Simulation summary

At the HSE06 level, an interstitial atom of Si sitting inside the free-standing MoSi₂N₄ monolayer (remark: the same atoms are lower as another defect; such sites, shapes and spins missed their lab check) shows a total spin magnetisation (q = +2) of 2 μ_B, a total spin magnetisation (q = +1) of 3 μ_B, a total spin magnetisation (q = 0) of 2 μ_B and a total spin magnetisation (q = -1) of 1 μ_B.
According to HSE06 at r2SCAN's lattice, the C_{Si}-Niᵢ associate in Si-I (charge 0, Cs symmetry, local vibrational mode: the highest of 3 found about its light atoms) (remark: further local modes may be missing) has a harmonic frequency calculated in the 64-atom host supercell with one k-point of 626 cm^-1.
According to B3LYP-D4/C-PCM, the intermediate in the aqueous cleavage of the B-O bond of [B(OH)2F-OSiH3]⁻ (a cluster model of borosilicate glass) by OH⁻ (3 further explicit waters, etchant at 1 mol/L, dissociative path; at this point: with the bond broken and nothing in its place) (remark: continuum solvation is poor at so high a charge) has a B(central)–O(leaving) bond length of 3.502 Å.
According to DD-PBE0, N_O in amorphous In-Ga-Zn-O (In:Ga:Zn = 1:1:2) (at an O position whose bonds measured 1.92 and 1.95 Å to Zn and 2.11 Å to In before the defect was introduced) (remark: a learned potential made the glass; not checked against measurements, and a related check on crystals missed; one site in one model) has a reaction energy for filling the oxygen vacancy with ½N₂ (charge state 0 → -1, Fermi level at the CBM, negative if favorable) of 0.38 eV and a reaction energy for filling the oxygen vacancy with ½N₂ (charge state +2 → -1, Fermi level at the CBM, negative if favorable) of -0.67 eV.
According to r2SCAN on HSE06 geometries, an Ir_{Ga} center in Ga1 In1 O4 Zn1 in P2/m, no. 10 (Ga and Zn ordered in rows, charge +1, spin 1/2, about Cs symmetry, nucleus: Ga with 5 O at 1.89 to 2.23 Å, 3.16 Å from the atom with the most spin) (remark: the isotropic part lacks core polarization; in a test radical the isotropic part was over 25% off the all-electron value) has an isotropic hyperfine parameter a(⁶⁹Ga) of -18.3 MHz and a ⁶⁹Ga anisotropic hyperfine parameter b (A∥ = a + 2b) of 0.28 MHz.
At the HSE06 on r2SCAN geometries level, an O atom (bonded to 3 Ga at 1.81 to 2.03 Å) in Ga₂O₃ in the amorphous state (quenched, defect-free, sample ID 3) (remark: such values missed their lab check; a learned potential made the glass) shows a NQCC C_Q for ¹⁷O of 4.88 MHz.
At the r2SCAN-D4/SMD//B3LYP-D4 level, the aqueous cleavage of the Mo-O bond of MoO2(OH)-OMoO2OH (a cluster model of MoO3) by acetic acid (3 further explicit waters, etchant at 1 mol/L, a path on which the metal first binds the new group) (remark: this method missed its lab check; includes the metal's uptake of water; the metal may hold too few waters; forms with a further bridge, which can be much lower, were left out) shows a ΔG of the reactant complex vs. separated reactants (25 °C) of -7.3 kJ mol⁻¹, a Gibbs free energy of the first intermediate (bond intact, new non-water ligand on the metal) relative to the separated reactants at 25 °C of -16.2 kJ mol⁻¹, a ΔG of TS2 vs. separated reactants (Mo–O formation, 25 °C) of 18.1 kJ mol⁻¹, a ΔG(separated reactants → Int2) at 25 °C, with the bond still intact and a new ligand other than water on the metal of -7.2 kJ mol⁻¹, a Gibbs free energy change at 25 °C from the isolated reactants to the third transition state (transfer of hydrogen) of 3.1 kJ mol⁻¹ and a free-energy change from the separated reactants to the third intermediate at 25 °C (scissile bond intact, incoming non-water group coordinated to the metal) of 7.9 kJ mol⁻¹.
According to CCSD(T)//ωB97X-D3(BJ), electron-impact cracking of AlF₂I gas to AlF₂⁺ + I + 2e⁻ (remark: not checked against measurements) has a minimum energy thermochemically required for the reaction at 0 K of 12.08 eV.
According to rev-vdW-DF2, Ru_6/α-cristobalite SiO₂(101), F coverage 4.9 per nm² (most stable configuration found, no reaction with the surface) (remark: the same calculation in r2SCAN+rVV10 missed its lab check; rests on an intact structure that is metastable against reacting with the surface) has a per-atom energy with the bulk metal as zero of 3.07 eV, a binding energy per atom relative to free atoms (positive = bound) of 4.09 eV, an E_4 + E_2 − E_N (adsorbed clusters, N the total number of atoms) of 6.59 eV and an E_3 + E_3 − E_N (adsorbed clusters, N the total number of atoms) of 6.46 eV.
According to r²SCAN, an In atom (bonded to 5 O; 3.54 Å from the defect) at interstitial H (charge -1; as a hydroxyl; nearest metals Zn at 2.6 Å, In at 2.7 Å, In at 2.8 Å, Zn at 2.9 Å and In at 3.1 Å) in amorphous InZnO_x (In/Zn = 2/1) (remark: such values missed their lab check, which had only other elements; a learned potential made the glass; it may ionize in a larger cell; metals trap two of the electrons, and in HSE06 such forms are almost never as stable as charge +1) has a C_Q (e²qQ/h) of ¹¹⁵In of -97 MHz and a η_Q of 0.12.
According to r2SCAN+rVV10, Cl substituting for Ti at the coincidence interface of C54 TiSi2(001) with two sheets of graphene (one solute atom per 0.59 nm², matched at 1:4 surface cells, rotated by 0.1°, graphene strained by -2.8% and -3.4%, with a the shortest axis and c the longest) (remark: not checked against measurements; an idealized interface, with no sites tried inside the graphene; the solute relaxes over 1 Å off that site) has an energy change on moving the solute from a substitutional site in bulk TiSi₂ to the most stable segregation site of -4.94 eV.
At the r2SCAN+rVV10 level, a 4-atom Ag cluster on Ru(0001) (lowest flat-lying form) (remark: the program warned about an electronic state) shows a shortest Ag-Ag bond length in the cluster of 2.84 Å, a shortest bond length to surface Ru of 2.72 Å, a cluster net charge from Bader analysis of -0.01 e, a cluster net spin magnetic moment from Hirshfeld analysis of 0.0 μ_B and a cluster/support interaction energy with the isolated cluster kept at its adsorbed geometry (positive for attraction) of 7.90 eV.